Computed values

Q: What does DFT-r2SCAN give for the (01-15) surface of CuCr4VOS7 in R3m (remark: may be polar)?
A: The surface energy is 1.0 J/m2.

Q: What does DFT-r2SCAN give for MgMn3Ni4 in P4/mmm?
A: The shear modulus is 80 GPa and the Young's modulus is 201 GPa.

Task: estimate the AFQMC on cohesion (against r²SCAN) result for tetragonal YNbO4 in I41/a.
Answer: correction by AFQMC to the cohesive energy 0.09 eV per atom

Q: What does DFT-r2SCAN give for the (10-11) surface plane of YNi2 in P63/mmc (nonmagnetic calculation)?
A: The surface energy is 1.5 J/m2.

Task: estimate the DFT-r2SCAN result for Fe5N in C2221.
Answer: formation energy 0.0 eV/atom

Q: What does DFT-r2SCAN give for Ba2Y2S5 in Pnma?
A: The magnetic moment is 0.0 μB/atom.

Q: What does the learned potential PET-OMATPES, at its own relaxed structure and not DFT's give for GdZn3O4 in P21/m?
A: The volume in a learned potential, at its own relaxed structure is 13.12 Å³ per atom, the formation energy in a learned potential, at its own relaxed structures is -2.106 eV per atom and the energy above rivals in a learned potential, at its own relaxed structures is 77 meV per atom.

Task: estimate the DFT-r2SCAN result for HfWRu in Cmmm.
Answer: calculated band gap 0.0 eV